DFT results

When CuGe2PtSr [I-4m2] is calculated with BEEF-vdW, the density of states within about 0.4 eV of the Fermi level is 0.474 states/eV per atom. We ran DFT-HSE06 on Cl substituting for O (6-fold site) in Ca4O3F2 [C2/m] (1 in 9) and found that its calculated gap between filled and empty levels is 0.580 eV and its largest spin moment on one atom is 0.041 μB. We ran r²SCAN+D3(BJ) on SrTl [Pm-3m] and found that its density of states within about 0.2 eV of the Fermi level is 0.514 states/eV per atom and its mean Fermi velocity is 8.768 10⁵ m/s. When a sheet of CoPtSe4 is calculated with DFT (LDA), the work function is 5.64 eV. We ran DFT-r2SCAN on a (110) slab of OSr2Te [Cmcm] (12.2 Å thick) and found that its calculated band gap is 2.21 eV. When Pt_{Ti} in ramsdellite-type O2Ti (1 out of 8) is calculated with DFT (LDA), the calculated widest gap near the Fermi level is 1.778 eV and the calculated gap between filled and empty levels is 1.778 eV. Experimentally, undoped O2Ti (anatase, I41/amd) has a band gap of 3.2 eV. We ran HSEsol on Cd2STe [Pmn21] and found that its calculated band gap is 1.07 eV. When V_{W}^{0} in CrMoN4W2 [P-6m2] (32-atom supercell) is calculated with DFT-HSE06, the density of states within about 0.4 eV of the Fermi level is 0.403 states/eV per atom.